DFT results

ωB97X-D3(BJ) predicts that gaseous Cu(nacnac)(NH3) (name: ammine(N,N'-dimethyl-2,4-pentanediiminato)copper) has a shortest centre–ligand Cu–N bond distance of 1.949 Å, a center-to-ligand d_max(Cu–N) of 2.047 Å, a minimum N-Cu-N angle of 103 degrees and a max. bond angle N-Cu-N of 131 degrees.
PBE0-D3(BJ) predicts that gaseous Cu(Me-amd) (Me-amd: N,N'-dimethylacetamidinate) has a shortest Cu-N distance from centre to ligand of 1.998 Å, a maximum copper-nitrogen bond distance, central atom to ligand of 2.003 Å, a central-atom Cu partial charge, IAO scheme of 0.61 e and a Bader partial charge on the central copper atom of 0.57 e.